When an O atom (bonded to 3 In and 1 Zn at 2.07 to 2.17 Å) in a-InGaZnO4 (defect-free, melt-quenched sample 7) is calculated with r2SCAN with semicore states (remark: such values missed their lab check; a learned potential made the glass), the nuclear quadrupole coupling constant C_Q of ¹⁷O is -1.93 MHz.